{"compound": "Ge", "system": "(001) slab, H-terminated 5.7 Å slab", "method": "revPBE+D3(BJ)", "ionization energy [eV]": 4.99}